First-principles data

Sr2RhIrN2 (Pmmm), 193Ir Mössbauer spectrum by DFT (r2SCAN) => Ir isomer shift δ (vs. Ir metal) 1.92 mm/s
La2IrPdGe4 (Amm2) by DFT (r2SCAN) => La 5d PDOS per atom integrated over occupied states 2.1, La 5d-band center vs. E_F (occupied states) -2.47 eV, La 4f PDOS per atom integrated over occupied states 0.2, La 4f-band center vs. E_F (occupied states) -1.75 eV, Ir 5d PDOS per atom integrated over occupied states 8.0, Ir 5d-band center vs. E_F (occupied states) -2.96 eV
LaPt4Bi12 (Im-3) by r2SCAN+rVV10 => reflectance at 450 nm 60 %, reflectance at 550 nm 62 %, reflectance at 633 nm 62 %, reflectance at 650 nm 62 %
Mg3Sr4Zn2 (C2/m, monoclinic) by DFT (r2SCAN) => mean Sr Bader volume 28.0 Å^3, mean Mg Bader volume 31.8 Å^3, mean Zn Bader volume 46.6 Å^3
Ba3Bi2RuO9 (P-3c1) by DFT (r2SCAN) => enthalpy of formation -2.01 eV atom⁻¹
V3NiRu4 (I4/mmm) by DFT (r2SCAN) => magnetic moment 0.07 μB/atom
Cs3Ge2Br5Cl2 (I4/mmm) by r2SCAN + SOC => spin splitting of the valence band 0.00 meV, k-linear spin-splitting coefficient of the valence band 0.00 eV Å, spin-orbit-induced spin splitting in the conduction band 0.00 meV, spin-splitting coefficient α for conduction electrons 0.00 eV Å
La3Pd3Pt (Imm2, orthorhombic) by DFT (r2SCAN) => electronic DOS at the Fermi energy 0.62 per eV per atom